DFT results

compound, space group, case, functional, remark, reduction of the lattice thermal conductivity at 300 K [%], added thermal resistivity at 300 K [m K/kW]
4H-carborundum, No. 186, "Cu dopant on a C site, 1×10²⁰ cm⁻³ neutral defects on carbon k sites in 4H, 3 unpaired spins each, averaged over crystal directions", HSE06 (partly with r2SCAN force constants) + T-matrix and Boltzmann transport, "the same calculation in r2SCAN missed its lab check; leaves out scattering by the defect's spin or reorientation; from a small supercell, whose images affect the defect strongly", 63, 3.6